Ca₂SiO₄ (C2S) (Pna2₁), temperature: 300; Boltzmann equation in PET-MAD, on a structure that the potential relaxed and DFT didn't; average phonon thermal conductivity at room temperature from Boltzmann transport with an ML potential: 1.87 W/m·K; mean lattice contribution to the thermal conductivity at room temperature with all elements monoisotopic (Boltzmann equation, machine-learnt potential): 1.88 W/m·K; avg. phonon linewidth/frequency (300 K, BTE, ML potential): 3.00 %; relative coherence contribution to the lattice thermal conductivity at room temperature (BTE, machine-learned potential): 45.00 %; fractional four-phonon scattering rate Γ4/Γ_tot of heat-carrying phonons at room temperature from the Boltzmann transport equation (BTE) using an ML interatomic potential: 7.0 %; phonon mean free path at 50% cumulative lattice thermal conductivity at room temperature (BTE, machine-learning potential): 9.6 nm
Y₂GeO₅ (yttrium oxyorthogermanate) (C2/m), temperature: 300; Boltzmann equation in PET-MAD, on a structure that the potential relaxed and DFT didn't; average phonon thermal conductivity at room temperature from Boltzmann transport with an ML potential: 13.31 W/m·K; lattice thermal conductivity along the most conductive direction at room temperature from the Boltzmann transport equation with a machine-learned potential: 15.45 W/m·K; lowest principal lattice thermal conductivity (LTC) at room temperature from a phonon BTE calculation with a machine learning potential (MLP): 9.63 W/m·K; κL anisotropy (max/min) at room temperature from the phonon BTE with an ML potential: 1.60; mean lattice contribution to the thermal conductivity at room temperature with all elements monoisotopic (Boltzmann equation, machine-learnt potential): 13.38 W/m·K; avg. phonon linewidth/frequency (300 K, BTE, ML potential): 1.55 %
SnMgK₂ (P6₃/mmc), temperature: 300; Boltzmann equation in PET-MAD, on a structure that the potential relaxed and DFT didn't; average phonon thermal conductivity at room temperature from Boltzmann transport with an ML potential: 1.94 W/m·K; lattice thermal conductivity along the most conductive direction at room temperature from the Boltzmann transport equation with a machine-learned potential: 2.25 W/m·K; lowest principal lattice thermal conductivity (LTC) at room temperature from a phonon BTE calculation with a machine learning potential (MLP): 1.30 W/m·K; κL anisotropy (max/min) at room temperature from the phonon BTE with an ML potential: 1.73; mean lattice contribution to the thermal conductivity at room temperature with all elements monoisotopic (Boltzmann equation, machine-learnt potential): 1.96 W/m·K; avg. phonon linewidth/frequency (300 K, BTE, ML potential): 2.60 %
BaHfW2N6 (C2/c), temperature: 300; Boltzmann equation in PET-MAD, on a structure that the potential relaxed and DFT didn't; average phonon thermal conductivity at room temperature from Boltzmann transport with an ML potential: 5.47 W/m·K; lattice thermal conductivity along the most conductive direction at room temperature from the Boltzmann transport equation with a machine-learned potential: 6.37 W/m·K; lowest principal lattice thermal conductivity (LTC) at room temperature from a phonon BTE calculation with a machine learning potential (MLP): 4.75 W/m·K; κL anisotropy (max/min) at room temperature from the phonon BTE with an ML potential: 1.34; mean lattice contribution to the thermal conductivity at room temperature with all elements monoisotopic (Boltzmann equation, machine-learnt potential): 5.49 W/m·K; avg. phonon linewidth/frequency (300 K, BTE, ML potential): 1.45 %